{"compound": "ZrPd12Cu6", "space_group": "R-3", "method": "r2SCAN meta-GGA", "volume per atom [Å³/atom]": 14.2}
{"compound": "Sc6ZnGa5", "space_group": "Cmmm", "method": "r2SCAN meta-GGA", "volume per atom [Å³/atom]": 18.6}
{"compound": "V11Rh", "space_group": "Immm", "method": "r2SCAN meta-GGA", "volume per atom [Å³/atom]": 13.2}
{"compound": "MnPo2O6", "space_group": "P21/c", "method": "r2SCAN+U", "volume per atom [Å³/atom]": 13.9}